Calculated properties

According to HSE06, cubic Rb2LiPO4 [F-43m] has a calculated band gap of 5.90 eV.

According to HSE06, monoclinic Ca2PtTiO6 [P21/c] has a calculated band gap of 2.39 eV.

At the optB86b-vdW level, Bi2InAlSe6 [R3m] shows a calculated band gap of 0.00 eV.

According to HSE06, monoclinic AsNS2F6 [C2/m] has a calculated band gap of 3.31 eV.